According to HSE06+BSE, rock-salt MgSe in Fm-3m (+2.4% uniaxial strain along [001]) has a real part of the complex refractive index at 589 nm with excitonic effects of 2.800. Measurements on unstrained MgSe (halite type, Fm-3m) find a refractive index of 2.48 (at 589 nm).
At the HSE06+BSE level, CaSrO2 in P4/mmm shows a real part of the complex refractive index at 589 nm with excitonic effects of 2.042.